Task: estimate the DFT (r2SCAN) result for Co5Ni26Si12 (P321, No. 150).
Answer: formation energy per atom -0.4 eV atom⁻¹

Q: What does DFT (r2SCAN) give for ThCr2Si2-type CeIr2Si2?
A: The formation energy per atom is -1.1 eV atom⁻¹.

Task: estimate the r2SCAN+rVV10 result for Sr2AlVO6 (Fm-3m).
Answer: formation energy per atom -3.2 eV atom⁻¹

Task: estimate the r2SCAN+rVV10 result for Pd3ThSe4 (P4_2/mmc, No. 131).
Answer: formation energy per atom -0.9 eV atom⁻¹

Task: estimate the DFT (r2SCAN) result for RbTa(BO3)2 (R-3m, No. 166).
Answer: formation energy per atom -2.8 eV atom⁻¹

Task: estimate the DFT (PBE) result for Zr2Bi2P (P-3m1, No. 164).
Answer: formation energy per atom -0.7 eV atom⁻¹

Task: estimate the hybrid DFT (HSE06) result for Pr4O4Se3 (Amm2, No. 38).
Answer: formation energy per atom -2.9 eV atom⁻¹

Q: What does r2SCAN+rVV10 give for Li4IrRe3O8F16 (Pmm2, No. 25)?
A: The formation energy per atom is -2.3 eV atom⁻¹.

Task: estimate the DFT (r2SCAN) result for ThRhPt (I4/mmm).
Answer: formation energy per atom -1.1 eV atom⁻¹

Task: estimate the DFT (r2SCAN) result for Nd4CdS5F4 (P4/nmm, No. 129).
Answer: formation energy per atom -3.0 eV atom⁻¹

Task: estimate the r2SCAN+rVV10 result for rhombohedral LaAlO3 (R-3c, No. 167).
Answer: formation energy per atom -3.7 eV atom⁻¹
Experiment gives it a formation enthalpy of -3588 kJ/mol for La2Al2O6 (298 K).

Task: estimate the optB86b-vdW result for Zr4ICl3 (Pm).
Answer: formation energy per atom -1.3 eV atom⁻¹

Task: estimate the DFT (r2SCAN) result for ZrNiCuSi2 (P4/nmm, No. 129).
Answer: formation energy per atom -0.7 eV atom⁻¹

Q: What does DFT (r2SCAN) give for Ac2PdAs2 (R3m, No. 160)?
A: The formation energy per atom is -1.5 eV atom⁻¹.

Task: estimate the r2SCAN+rVV10 result for CrZr6I12 (R-3).
Answer: formation energy per atom -1.0 eV atom⁻¹

Q: What does r2SCAN+rVV10 give for Pb6I3Br11 (C2/m, No. 12)?
A: The formation energy per atom is -0.9 eV atom⁻¹.